Simulation summary

When lithium niobate (C2/m, no. 12) (-0.5% [010] uniaxial strain) is calculated with DFT-PBEsol (remark: doubtful), the average electron effective mass is 1.49 m_e. Measurements on SiO2 (amorphous) find an electron mass of 0.5 m_e (film, tunnelling effective mass, thermally grown thin oxide, Fowler-Nordheim tunnelling). When high quartz (silica) is calculated with DFT-PBE, the average electron effective mass is 0.53 m_e.